compound & system & method & remark & zinc-67 quadrupolar coupling C_Q [MHz] \\
\hline
amorphous Ga-Zn-O with Ga:Zn = 1:5 & Zn atom (bonded to 4 O; 3.26 Å from the defect) at an O vacancy holding two H (charge 0; as two H on metals; the missing O was bonded to 4 Zn; nearest metals Zn at 1.6 Å, Zn at 2.1 Å, Zn at 2.1 Å, Zn at 2.7 Å and Zn at 3.5 Å) & LAK on r2SCAN geometries & such values missed their lab check; a learned potential made the glass; includes a lasting rearrangement of the glass; the sign means little, as η is near 1 & -12.7 \\